DFT results

When the recoil ejection of HfBr from the surface of a-HfO2 with 6.7 OH per nm², modified by swapping OH for Br at 0.8 per nm² (kick along the outward normal to the group HfBr as a whole, which has 6 Hf-O bonds to the surface and whose Hf lies 2.37 Å below the highest atom, 1.19 nm² cell at 0 K, one trajectory after a recoil of 15.79 eV, the departing fragment being the kicked atoms with any ligands that hung on them, less any that have broken away) is calculated with r²SCAN molecular dynamics (remark: may be off, as the trajectory didn't conserve energy well; a learned potential made the glass), the greatest force pulling the departing fragment back is 7.45 eV/Å and the rise of the departing fragment at the greatest force is 2.52 Å.